First-principles data

## pristine monoclinic ZrO2(-111), F atom (bonded to 2 Zr of the surface) of reacted SiF4 (split into F3Si (on O and Zr) and F (on Zr)), at a coverage of 0.75/nm²
r²SCAN+rVV10 results
remark: other products may be lower
smallest r(F–Zr) to a substrate atom: 2.08 Å
d_max(F–Zr) to the surface: 2.65 Å
height h above the top non-H atom of the adsorbate-free slab: 0.2 Å